Task: estimate the r2SCAN+rVV10 result for a free-standing (110) slab of tetragonal (P42/nmc) HfO2 with 8 cation layers (indices based on a 3.6 × 3.6 × 5.2 Å unit cell, F substituted for 2 O per 26 Å² on each face, 2 F per O removed) (remark: not checked against measurements; it may have no barrier to the lower form; only metastable).
Answer: mean bond length of F bound to 2 cations (at the face with the higher vacuum level) 2.10 Å, mean Bader charge of F bound to 2 cations (at the face with the higher vacuum level) -0.73 e, mean bond length of O bound to 3 cations (at the face with the higher vacuum level) 2.09 Å and mean Bader charge of O bound to 3 cations (at the face with the higher vacuum level) -1.31 e

Q: What does r2SCAN+rVV10 give for a Pca2_1 ZrO2 (010) slab in vacuum (8 cation layers) (polar axis: c, surface substitution: one O by 2 F, substitutions per face: 2, cell area: 27 Å²) (remark: not checked against measurements)?
A: The mean bond length of F bound to 2 cations (at the surface) is 2.14 Å and the mean Bader charge of F bound to 2 cations (at the surface) is -0.75 e.

Task: estimate the r2SCAN+rVV10 result for a Pca2_1 Hf0.5Zr0.5O2 (001) slab in vacuum (2 cation layers) (polar axis along c, alternating Hf/Zr layers, substitution of 2 F for one O, 2 per face per 26 Å² cell, face polarity labels taken from the as-cut slab) (remark: not checked against measurements; the film left that phase as it relaxed, and what it became depends on the search).
Answer: mean bond length of F bound to 2 cations (at the polarization's negative face) 2.11 Å, mean Bader charge of F bound to 2 cations (at the polarization's negative face) -0.74 e, mean bond length of O bound to 3 cations (at the polarization's negative face) 2.07 Å and mean Bader charge of O bound to 3 cations (at the polarization's negative face) -1.28 e